Simulation summary

The reaction [C3H3N2]H* + HfCl4 → [C3H3N2]HfCl3* + HCl at a full inhibitor layer of imidazole (bound by imidazole + OH* → C3H3N2* + H2O; 3.3 per nm²) on amorphous HfO2 with 6.7 OH per nm² (1.19 nm² cell, gas at 10 Pa) was studied in transition-state theory on rev-vdW-DF2//r²SCAN+rVV10 (remark: not checked against measurements; an unconfirmed saddle; one patch of a glass that a learned potential made; with estimated vibrations), where its log10 of the net rate per site in s⁻¹, ignoring competing reactions (150 °C) equals -10.6, its log10 of the net rate per site in s⁻¹, ignoring competing reactions (250 °C) equals -6.1 and its log10 of the net rate per site in s⁻¹, ignoring competing reactions (350 °C) equals -3.0.